## hexagonal W-Cu compound WCu<sub>5</sub> (space group P6<sub>3</sub>22, No. 182), (10-10) face, 11.7-Å-thick slab
revPBE results
remark: doubtful: it includes the strain energy of another functional's geometry
surface energy: 2.19 J/m2